Crystal	Space group	Theory	Electronic density of states near the Fermi level (within about 0.2 eV) [states/eV per atom]	Bulk resistivity × MFP, directional mean [10⁻¹⁶ Ω m²]
orthorhombic YNi$_{4}$Al	Cmmm	DFT-r2SCAN	0.526	14.13